First-principles data

DFT (LDA) run on monoclinic TiSi5N8 [Pm] (remark: doubtful: it includes the strain energy of another functional's geometry) finished: energy of formation = -1.38 eV per atom
optB88-vdW run on TaHf2N3 [Cm] finished: density of states within about 0.2 eV of the Fermi level = 0.496 states/eV per atom
SevenNet-l3i5 (machine-learned potential) run on α-cesium tin iodide, +2% strain along the [001] axis, no transverse cell relaxation finished: energy relative to the unstrained cell = 2.132 meV/atom, uniaxial stress, positive in tension = 0.684 GPa
DFT (LDA) run on Ga3P2As [I-4m2] finished: lattice constant a = 3.866 Å, lattice constant c = 16.39 Å, density = 4.692 g/cm³, mean distance to the nearest neighbour = 2.357 Å
DFT-PBEsol run on tetragonal InHF2 [P4/mmm], biaxial ε_∥ = -2.4%, (001) plane finished: hole mass (harmonic mean over directions) = 0.555 m_e, energy relative to the unstrained cell = 15.86 meV/atom, mean in-plane stress, positive in tension = -6.811 GPa
PBE+D3(BJ) run on orthorhombic CdCsF2I [Pmmm] finished: hole mass (harmonic mean over directions) = 0.710 m_e
PBE+D3(BJ) run on InGa3Se4 [P3m1] finished: volume = 25.6 Å³ per atom
DFT-PBEsol run on hexagonal boron antimonide [P6_3mc] finished: calculated smallest direct gap = 1.296 eV
DFT-PBEsol run on monoclinic Y2GeSiO7 [Cm], biaxial ε_∥ = +1.5%, (010) plane finished: calculated band gap = 4.19 eV
DFT-PBE run on trigonal MoV3Ti2N6 [P3m1], 5 GPa finished: density of states within about 0.4 eV of the Fermi level = 0.676 states/eV per atom
AM05 run on rhombohedral NaBrF2 [R-3m] finished: calculated smallest direct gap = 3.096 eV
DFT (LDA) run on trigonal AlGa2As3 [P3m1] finished: calculated band gap = 0.31 eV
vdW-DF-C09 run on tetragonal NiIr2Fe [P4/mmm] (remark: not the ground state) finished: density of states within about 0.2 eV of the Fermi level = 1.255 states/eV per atom, mean Fermi velocity = 3.109 10⁵ m/s, spin polarisation near the Fermi level = 15.87 %, largest spin moment on one atom = 2.526 μB
GW (G0W0 from PBE) run on hexagonal gallium nitride [P6_3/mmc] finished: calculated smallest direct gap = 2.718 eV [observed: GaN (2H, P63mc): band gap = 3.44 eV (direct)]
TPSS run on cubic aluminum nitride [F-43m] finished: shear modulus (Hill average) = 121.2 GPa, Young's modulus (Hill average) = 302.6 GPa, elastic constant C11 = 287.8 GPa, elastic constant C12 = 157.1 GPa, elastic constant C44 = 183.0 GPa [observed: AlN (P63mc): shear modulus = 131 GPa (ceramic, average over several tests, plate impact tests); AlN (phase not stated): Young's modulus = 320 GPa (ceramic, density 3.0 g/cm3)]
BLYP run on trigonal CrTiS2 [P-3m1] finished: energy of formation = -1.01 eV per atom